Computed values

HfSiO4 (space group P-3m1)
functional: PBE0
calculated smallest direct gap: 6.001 eV

ScYO3 (space group R-3)
functional: HSE06
calculated smallest direct gap: 6.442 eV

InGaPAs (space group Pm), +2.4% biaxial (100) strain at constant perpendicular cell length
functional: HSE06@PBE
calculated smallest direct gap: 0.866 eV

Zn4S2SeTe (space group Pmm2)
functional: HSE06@PBE
calculated smallest direct gap: 2.131 eV

SnO2 (space group P42/nmc), with the lattice vectors of ZrO2
functional: r²SCAN0
calculated smallest direct gap: 3.938 eV
experimental value: unstrained SnO2 (P42/mnm): band gap = 3.5 eV (approximate)

Pb2ZrSnO6 (space group Amm2)
functional: HSE06
calculated smallest direct gap: 3.655 eV

HfS3, sheet, +1.6% biaxial strain in its plane
functional: GLLB-SC
calculated smallest direct gap: 2.260 eV

In8Te2Se5S, freestanding sheet, uniaxially strained in-plane by +1.5%, normal to a shortest lattice vector
functional: PBE+D3(BJ)
calculated smallest direct gap: 1.447 eV

PbMgS2 (space group R3m)
functional: rev-vdW-DF2
calculated smallest direct gap: 1.667 eV

GaNbO4 (space group P-4m2)
functional: B3LYP
calculated smallest direct gap: 3.949 eV

HfSSe (space group P3m1)
functional: HSE06@PBE
calculated smallest direct gap: 1.981 eV

HfZr2SiO8 (space group Cm), with the lattice vectors of HfZr2TiO8
functional: WC
calculated smallest direct gap: 3.442 eV